First-principles data

* B4PN3 [Cm]: DFT-PBEsol average nearest-neighbor distance around N (CN = 4) 1.636 angstrom, average nearest-neighbor distance around P (CN = 4) 1.822 angstrom